| formula | space group | case | theory | remark | result |
|---|---|---|---|---|---|
| (11-20) Al2PSb surface | R3m | film 6.2 angstroms in thickness | HSEsol | - | ionization potential 5.50 eV |
| (101) NaFeP surface | P4/nmm | film 16.4 angstroms in thickness | optPBE-vdW | doubtful: it includes the strain energy of another functional's geometry | surface energy 1.24 J/m² |
| Zr3MoRh2 | P-3m1 | palladium incorporated on the rhodium sublattice (PdRh) (site 1 of 3), substitution level 1/12 | GGA-PBEsol | - | substitution energy 0.43 eV |
| Zn2TaNb3N8 | R-3m | - | mBEEF | - | hole mass (harmonic mean over directions) 0.265 m_e |
| InGa3P2As2 | Cm | - | r²SCAN | - | energy of formation -0.42 eV per atom |
| Ga3AlSb4 | Pm | Ni substituting for Al, 1 in 4 | HSE | doubtful: the cell isn't fully relaxed | theoretical widest gap near the Fermi level 0.457 eV; theoretical gap between filled and empty levels 0.000 eV; net spin moment of the cell 1.75 μB; largest spin moment on one atom 1.344 μB |
| Si8CGe7 | Cm | antimony incorporated on the silicon sublattice (SbSi) (site 6 of 6), substitution level 1/24 | HSE | - | theoretical widest gap near the Fermi level 0.493 eV; theoretical gap between filled and empty levels 0.000 eV |
| (110) Sr3Mg2 surface | P4/mmm | film 11.8 angstroms in thickness | r²SCAN+SOC | - | density of states within about 0.2 eV of the Fermi level 1.065 states/eV per atom |
| MgZn6Se5Te2 | R3m | - | HSE | - | lattice constant a 4.142 Å; lattice constant c 71.47 Å |
| Mn2V2Cr3Ru | Pmmm | - | GGA-PBEsol | doubtful | density of states within about 0.4 eV of the Fermi level 0.930 states/eV per atom; spin polarisation near the Fermi level 28.32 %; shear modulus (Hill average) 116.6 GPa; Young's modulus (Hill average) 298.0 GPa; highest zone-centre vibration of the computed cell 325.6 cm⁻¹; largest spin moment on one atom 2.252 μB |
| Fr2MnCl4 | I4/mmm | Se substituting for Cl (next to 2 Mn), 1 in 16 | HSE | - | theoretical widest gap near the Fermi level 3.426 eV; theoretical gap between filled and empty levels 0.963 eV; net spin moment of the cell 1 μB; largest spin moment on one atom 4.553 μB |
| hexagonal Laves phase YbOs2 | - | neutral osmium vacancy (VOs) (6-fold site), supercell of 36 atoms | HSE12 | - | density of states within about 0.4 eV of the Fermi level 0.790 states/eV per atom |
| Y2CuTe | P2_1/m | lithium incorporated on the copper sublattice (LiCu), substitution level 1/8 | HSE | doubtful: it includes the strain energy of another functional's geometry | substitution energy 0.66 eV |
| Zr6CuTe2 | P31m | sulfur incorporated on the tellurium sublattice (STe), substitution level 1/12 | r²SCAN+SOC | doubtful: it includes the strain energy of another functional's geometry | substitution energy -0.61 eV |
| ZrTa3C4 | I4/mmm | neutral zirconium vacancy (VZr), 32-site supercell, all Δμ = 0 relative to the elemental phases | MS-PBEl | doubtful: it includes the strain energy of another functional's geometry | defect formation energy 5.16 eV |
| Co2Pd2Ni5 | C2/m | (100) surface, 5.1 Å film | HSE | - | work function 4.20 eV |
| LaYNiCu | Amm2 | - | r²SCAN-L | - | density of states within about 0.2 eV of the Fermi level 0.864 states/eV per atom |
| GaB4P4Sb | I-4 | - | HSE | - | mean electron mass 0.30 electron masses |
| (10-10) Nb4V2Mo3 surface | P-3m1 | film 3.9 angstroms in thickness | HISS | doubtful: it includes the strain energy of another functional's geometry | surface energy 2.93 J/m² |
| Mg6La2Ge3 | - | slab cut parallel to the (10-10) plane, slab thickness of about 7 Å, indexed in the ordered cell, Ge atoms nearest the surface replaced with Pb | r²SCAN | - | density of states within about 0.2 eV of the Fermi level 0.533 states/eV per atom |
| GdNiAl | P-62m | zirconium incorporated on the gadolinium sublattice (ZrGd), substitution level 1/9 | HISS | - | density of states within about 0.4 eV of the Fermi level 0.504 states/eV per atom; spin polarisation near the Fermi level 3.53 %; net spin moment of the cell 59.14 μB; largest spin moment on one atom 7.162 μB |
| Hf4VC5 | - | slab cut parallel to the (001) plane, approx. thickness: 11 Å, orientation: {100} (parent cubic basis), substitution: B for outermost C | GGA-PBEsol | doubtful | density of states within about 0.2 eV of the Fermi level 0.382 states/eV per atom |
| Ni2AgTe3 | P-3m1 | neutral nickel self-interstitial (Ni_i), 36-site supercell, all Δμ = 0 relative to the elemental phases | r²SCAN | - | defect formation energy 0.25 eV |
| TaNbWMo | - | slab cut parallel to the (110) plane, roughly 9 angstroms thick | WC | - | density of states within about 0.2 eV of the Fermi level 0.878 states/eV per atom |